hexagonal Ir5In [#189] / DFT-PBEsol / volume per atom: 15.0 A^3/atom
tetragonal Hf2Ru [#123] / MS0 / N(E) within ~0.2 eV of E_F: 0.646 states/eV per atom
RbTaN2 [R-3m] / DFT-PBEsol / E_f: -0.86 eV atom⁻¹
In2Ga4P3Sb3 [P3m1] / DFT-r2SCAN / density ρ: 5.076 g/cm³ / mean distance to the closest neighbouring atom: 2.502 angstrom / a: 4.199 angstrom / c: 20.71 angstrom / mean distance between the antimony site and the 4 closest atoms: 2.658 angstrom
trigonal PbSi2CGe2 [#156], +1% equibiaxial strain in (11-20) / mBEEF / volume per atom: 20.5 A^3/atom
rhombohedral YAlPAs [#160] / DFT-r2SCAN / density ρ: 3.431 g/cm³ / mean distance to the closest neighbouring atom: 2.523 angstrom / a: 4.180 angstrom / c: 42.57 angstrom / mean distance between the yttrium site and the 4 closest atoms: 2.692 angstrom
tetragonal VNb2CN2 [#139] / HISS / calculated E_g: 0.00 eV
cubic Mg3MnO4 [#221] / DFT (LDA) / volume per atom: 9.3 A^3/atom
orthorhombic K2Pd3Se4 [#69] / DFT-PBEsol / volume per atom: 24.9 A^3/atom
tetragonal MgHgZn2Se4 [#115], biaxially strained by -4.5% in the (001) plane, cell otherwise fixed / WC / strain energy E_s: 44.67 meV/atom / average in-plane stress (tensile positive): -7.037 GPa
Ba2Rh2Si3Ge3 [C2], -2.25% uniaxial strain along [001] / BEEF-vdW / volume per atom: 20.6 A^3/atom
L12 FePd3 [#221] / WC (remark: doubtful) / mean magnitude of the group velocity on the Fermi surface: 2.771 10⁵ m/s
monoclinic Cu2NiSiO4 [#10], +1.6% [001] uniaxial strain / PBEsol+DMFT / largest long-lived d-shell local moment in the paramagnetic state: 1.869 μ_B / largest instantaneous d-shell moment m_inst: 1.906 μ_B
Ga5AlP4As2 [P3m1], -2% uniaxial strain along [11-20] / DFT-PBEsol / strain energy E_s: 3.245 meV/atom / tension-positive uniaxial stress: -2.479 GPa
tetragonal SrMg2NSb [#123] / N12 / volume per atom: 19.9 A^3/atom
trigonal SrLaPd2As2 [#164] / DFT-PBEsol / volume per atom: 22.4 A^3/atom
rhombohedral In7PAs5Sb [#160] / DFT-r2SCAN (remark: doubtful; metallic, and in good metals electrons carry most of the heat; the lattice part leaves out scattering by electrons, so may be too high) / lattice thermal conductivity κ_L along c at 300 K: 11.33 W m⁻¹ K⁻¹
stibnite-type bismuth trisulfide / HSE06+D3 / longest S–neighbour distance in the first coordination sphere: 3.032 angstrom
LiLaSTe [P3m1] / LDA+SOC / directionally averaged hole effective mass (harmonic mean): 0.490 m₀
tetragonal Cd2SnGeP4 [#82] / DFT-r2SCAN / E_f: -0.17 eV atom⁻¹
cubic Na2CaZnF6 [#225] / PBEsol+D3 / directionally averaged hole effective mass (harmonic mean): 1.979 m₀
triclinic Hf2Pt2ZnHg [#2] / DFT-r2SCAN / N(E) within ~0.4 eV of E_F: 0.376 states/eV per atom / maximum phonon frequency at Γ (simulation cell): 200.4 cm⁻¹
Ti6AgSb2 [P-62m] / PET-OMAD-S (machine-learned potential) / lowest q = 0 optical phonon frequency ν_opt (minus sign if imaginary): 99.99 cm⁻¹
Pt4GaAl3 [P4/mmm] / AM05 (remark: doubtful: it includes the strain energy of another functional's geometry) / E_f: -0.82 eV atom⁻¹